Simulation summary

first intermediate in the aqueous cleavage of the Si-O bond of SiF2-O in the ring SiF2O(SiH2O)3 (a cluster model of SiO2) by F⁻, 3 further explicit waters, etchant at 1 mol/L, associative path; at this point: adduct
functional: B3LYP-D4/C-PCM
Si-O distance (bond to the leaving group): 1.670 Å

SiH2I2 + CH3OH → SiH2IOCH3 + HI (gas-phase protonolysis)
functional: ωB97X-D3(BJ)
Si-O distance (new bond in the first product): 1.63 Å
Si-O Mayer bond order (new bond in the first product): 1.20
Hirshfeld charge on the Si in the first product: 0.36 e
H-I distance (new bond in the second product): 1.61 Å
H-I Mayer bond order (new bond in the second product): 0.99

Si(OH)3-OSi(OH)3 cluster model of SiO2 at the second transition state of silicon–oxygen bond scission by HF2⁻ in aqueous medium, 2 further explicit waters, etchant at 1 mol/L, associative path; at this point: Si-O breaks and H transfer
functional: B3LYP-D4/C-PCM
Si-O distance (bond to the leaving group): 1.933 Å
magnitude of the imaginary frequency: 132 cm-1

transition state 3 of the SiF3-OSiH3 + H2F3⁻ reaction in water (Si–O scission pathway, cluster model of SiO2), 3 further explicit waters, etchant at 1 mol/L, associative path; at this point: H transfer
functional: B3LYP-D4/C-PCM
Si-O distance (bond to the leaving group): 1.831 Å
magnitude of the imaginary frequency: 437 cm-1

fourth transition state in the aqueous cleavage of the Si-O bond of Si(OSiH3)2(OCH3)-OSiH3 (a cluster model of SiO2) by water (helped by H3PO4), 3 further explicit waters, etchant at 1 mol/L, associative path; at this point: Si-O breaks and 3 H transfers
functional: B3LYP-D4/C-PCM
Si-O distance (bond to the leaving group): 2.161 Å
magnitude of the imaginary frequency: 89 cm-1

the second transition state in the aqueous cleavage of the Si-O bond of Si(OSiH3)(CH3)2-OSiH3 (a cluster model of a low-k organosilicate) by HF2⁻, 3 further explicit waters, etchant at 1 mol/L, associative path; at this point: Si-O breaks and H transfer
functional: B3LYP-D4/C-PCM
Si-O distance (bond to the leaving group): 2.046 Å
magnitude of the imaginary frequency: 162 cm-1

third intermediate in the aqueous cleavage of the Si-O bond of Si(OH)F2-OSiH3 (a cluster model of SiO2) by water (helped by NH4⁺), 3 further explicit waters, etchant at 1 mol/L, associative path; at this point: adduct
functional: B3LYP-D4/C-PCM
Si-O distance (bond to the leaving group): 1.913 Å

second transition state in the aqueous cleavage of the Si-O bond of Si(NHSiH3)(OSiH3)(OH)-OSiH3 (a cluster model of silicon oxynitride) by HF, 3 further explicit waters, etchant at 1 mol/L, associative path; at this point: H transfer
functional: B3LYP-D4/C-PCM
Si-O distance (bond to the leaving group): 1.662 Å
magnitude of the imaginary frequency: 438 cm-1

the third transition state in the aqueous cleavage of the Si-O bond of Si-OH at a corner of the cage Si4O6, whose other corners bear H (a cluster model of SiO2) by HF with H3O⁺, 3 further explicit waters, etchant at 1 mol/L, its parts already together, associative path; at this point: Si-O breaks
functional: B3LYP-D4/C-PCM
Si-O distance (bond to the leaving group): 2.369 Å
magnitude of the imaginary frequency: 97 cm-1

the first intermediate in the aqueous cleavage of the Si-O bond of SiF3-OSiH3 (a cluster model of SiO2) by HF with acetic acid, 3 further explicit waters, etchant at 1 mol/L, its parts already together, associative path; at this point: adduct
functional: B3LYP-D4/C-PCM
Si-O distance (bond to the leaving group): 1.643 Å

Si(CH3)4 + HCOOH → Si(CH3)3(OCHO) + CH4 (gas-phase protonolysis)
functional: ωB97X-D3(BJ)
Si-O distance (new bond in the first product): 1.72 Å
Si-O Mayer bond order (new bond in the first product): 0.98
Hirshfeld charge on the Si in the first product: 0.45 e
H-C distance (new bond in the second product): 1.10 Å
H-C Mayer bond order (new bond in the second product): 1.00

fourth transition state in the aqueous cleavage of the Si-O bond of SiF3-OSi(OH)3 (a cluster model of SiO2) by F⁻ with NH4⁺, 3 further explicit waters, etchant at 1 mol/L, its parts already together, associative path; at this point: H transfer
functional: B3LYP-D4/C-PCM
Si-O distance (bond to the leaving group): 1.871 Å
magnitude of the imaginary frequency: 527 cm-1